Calculated properties

DFT-PBEsol gives a Se atom occupying a S lattice site in MgZn₃STe₃ in Amm2, No. 38 (1 in 4) a substitution energy of 0.0 eV. hybrid DFT (HSE06) gives the (10-10) surface plane of D019 WIr₃ (19.0 Å film) (remark: doubtful) a density of states within about 0.2 eV of the Fermi level of 0.485 states/eV per atom. r²SCAN+rVV10 gives Mo₇Ag in P4/mmm, No. 123 a density of states within about 0.4 eV of the Fermi level of 0.782 states/eV per atom. hybrid DFT (HSE06) predicts that Rb₂K₂OBr₂ in I4/mmm, No. 139 has a calculated band gap of 2.1 eV. AM05 predicts that LiBa3Ta2O9 in P-3m1 has a density of states within about 0.4 eV of the Fermi level of 0.650 states/eV per atom. hybrid DFT (HSE06) gives Mg₃Pb₁₂Te₂S₁₀Se₃ in Cm, No. 8 (middle pair) a lattice constant a of 7.355 Å, a lattice constant b of 12.52 Å, a lattice constant c of 17.66 Å and a shortest distance between the two Te atoms of 7.099 Å. DFT (r2SCAN) predicts that a neutral O vacancy in Mg₂SiO₄ in I-42d, No. 122 (56-atom cell, from the pure elements) has a formation energy of 6.4 eV. DFT (r2SCAN) predicts that a (100)-oriented slab of VRh₂ (about 10 Å thick) has a density of states within about 0.2 eV of the Fermi level of 0.927 states/eV per atom. v2-sregTM gives Sc₆Te₃SeS₂ in C2/m, No. 12 a density of states within about 0.4 eV of the Fermi level of 0.489 states/eV per atom. DFT (r2SCAN) predicts that the (110) surface plane of ordered Mg₀.₈Zn₀.₂Cu in P4/mmm, No. 123 (4.4 Å film) has a work function of 3.6 eV. optB88-vdW gives Mg3RuPd2In3 in P-62m a density of states within about 0.4 eV of the Fermi level of 0.425 states/eV per atom. PET-OMat-S (machine-learned potential) gives Ti₂Co₃Al in Cmmm, No. 65 a bulk modulus of 163 GPa.